First-principles data

type-VIII clathrate Si, uniaxial ε_[001] = +3.6%, ε⊥ = 0 / GFN1-xTB (tight binding) / strain energy Es: 10.91 meV/atom / applied uniaxial stress (σ > 0 for tension): 3.890 GPa
Cu2GeSe4Zn (I-4), biaxially strained by -4.5% in the (100) plane, cell otherwise fixed / CHGNet 0.3.0 (machine-learned potential) / strain energy Es: 33.91 meV/atom / avg. in-plane stress (+ = tension): -6.425 GPa